Computed values

Co2TaTi [#123]; r2SCAN (remark: doubtful: it includes the strain energy of another functional's geometry); energy of formation: -0.18 eV/atom
ordered Sc0.25Al0.75N [#221], +1% strain applied along the [110] axis; GW (G₀W₀@PBE); theoretical smallest direct gap: 3.488 eV
AlIn2N2As [#44]; PET-MAD-S 1.6 (machine-learned potential) (remark: without LO-TO splitting); top optical phonon: 661 cm-1
CaAl2Si2-type Mg2BaAs2; SCAN; energy of formation: -1.10 eV/atom
Pt3SeS5, 2D slab, +2.25% in-plane biaxial strain; PET-OMat-S+D3(BJ) (machine-learned potential); energy relative to the unstrained cell: 11.38 meV/atom; mean in-plane stress, positive in tension: 2.111 N/m
NbLa3O7 [#63]; HSE06; theoretical smallest direct gap: 4.391 eV
Li2HgSiTe4 [I-42m]; MACE-MPA-0+D3(BJ) (machine-learned potential); energy of formation: -0.40 eV/atom
GeBi2Te4, 2D slab; HSE06@PBE (remark: doubtful); electron affinity: 4.12 eV
ordered PdCoSe0.5S0.5Te [#156]; PBE; density: 8.112 g/cm³; mean distance to the nearest neighbour: 2.543 Å; lattice constant a: 3.834 Å; lattice constant c: 11.20 Å; mean distance from the Co site to its 8 nearest neighbours: 2.582 Å
MnVC2 [P-6m2]; PBEsol; density of states within about 0.2 eV of the Fermi level: 0.335 states/eV per atom
ordered Sr0.5Ca0.5SnO3 [#121]; PBEsol; energy of formation: -2.33 eV/atom
WSTe [#160]; PBE+D3(BJ); volume: 19.9 Å³/atom
ordered W0.5Mo0.5S0.75Se1.25 [#8], (100) biaxial strain, ε = -1%; PBE+D3(BJ); hole mass (harmonic mean over directions): 0.886 m_e; energy relative to the unstrained cell: 3.144 meV/atom; mean in-plane stress, positive in tension: -2.583 GPa
RuTiTe [#216], (111) biaxial strain, ε = +1.5%; rSCAN; mean electron mass: 0.66 m_e
ordered CdTe0.5S0.5 [#115]; HSE06; theoretical smallest direct gap: 1.290 eV
GaYN2 [#156]; PET-OMAD-S (machine-learned potential); bulk modulus: 131 GPa
Mn2Sr2BaO5 [#71]; PBE+U; lattice constant a: 3.644 Å; lattice constant b: 4.107 Å; lattice constant c: 21.52 Å
Sn2CGe [P3m1]; SCAN; volume: 22.1 Å³/atom
tetragonal perovskite sodium tantalum oxide; PBEsol (remark: without LO-TO splitting); top optical phonon: 909 cm-1
Mg3PbSe2Te2 [#8]; PBEsol; mean electron mass: 0.25 m_e
Mo [Im-3m]; PBE; bulk modulus: 261 GPa; vs measured: bulk modulus 261.2 GPa (bcc, polycrystal, 298 K)
ordered Mg0.5Zn0.5O [#156], P3m1 atomic arrangement with 17% mixed pairs; PBEsol; volume: 11.9 Å³/atom
Ni7Ca2B3 [#191]; PBE; volume: 11.8 Å³/atom
ordered Al2Ge0.5Si0.5S5 [#31], (001) biaxial strain, ε = +1.6%; PBE; theoretical smallest direct gap: 1.942 eV
hexagonal-diamond germanium [#194]; Tersoff (force field); shear modulus (Hill average): 58.08 GPa; Young's modulus (Hill average): 138.8 GPa; elastic constant C11: 156.7 GPa; elastic constant C12: 39.41 GPa; elastic constant C13: 31.25 GPa; elastic constant C33: 164.9 GPa; vs measured: Ge (Fd-3m): shear modulus 54.6 GPa, Young's modulus 129 GPa
PbK2GeO4 [#5]; PBEsol; mean electron mass: 1.35 m_e
BiSbSe2Te, 2D slab, +1% in-plane biaxial strain; PBE0@PBE; theoretical band gap: 1.86 eV
GaInNAs [#160], (11-20) biaxial strain, ε = -1%; PBEsol; lattice constant a: 3.595 Å; lattice constant c: 19.65 Å; density: 6.112 g/cm³; mean distance to the nearest neighbour: 2.216 Å; shortest distance from N to its first shell of neighbours: 2.108 Å; longest distance from N to its first shell of neighbours: 2.154 Å
AlIn2YN4 [#139]; MACE-MPA-0 (machine-learned potential); volume: 12.5 Å³/atom
ordered In0.5Al0.5P0.5Sb0.5 [#25], constrained to the InGaPSb lattice; PET-OMAD-S (machine-learned potential); bulk modulus: 59 GPa
Mo2CsSe6 [#227]; PBE; energy of formation: -0.28 eV/atom
SnSSe [#10], +3% strain applied along the [001] axis; MACE-MPA-0+D3(BJ) (machine-learned potential); energy relative to the unstrained cell: 6.383 meV/atom; uniaxial stress, positive in tension: 2.812 GPa